Computed values

* amorphous mixed oxide of indium, gallium and zinc in the atomic proportions 10:1:1, O atom (neighbours Ga at 1.85 Å (which has 4 O), In at 2.09 Å (4 O), In at 2.11 Å (3 O); 3.23 Å from the defect) at an O vacancy holding one H (charge -1; as H on metal; the missing O was bonded to 3 In; nearest metals In at 2.1 Å, In at 2.1 Å, In at 3.1 Å, In at 3.6 Å and Ga at 3.7 Å): LAK ΔSCF on r2SCAN geometries (remark: not checked against measurements; a learned potential made the glass; it may ionize in a larger cell; metals trap two of the electrons, and in HSE06 such forms are almost never as stable as charge +1; includes a lasting rearrangement of the glass; without the cell's charged background, about 0.2 eV higher per unit of positive charge) EB(O 1s) − ⟨EB(O 1s, defect-free film)⟩ 0.18 eV